First-principles data

tetragonal VMo5Si2 in P-4m2, at the lattice parameters of VMo5Ge2 by r2SCAN+rVV10 => N(E) within ~0.2 eV of EF 0.488 states/eV per atom
tetragonal S in P42/mnm by r2SCAN+D3(BJ) => N(E) within ~0.2 eV of EF 0.679 states/eV per atom, average electron speed at the Fermi level 4.337 10⁵ m/s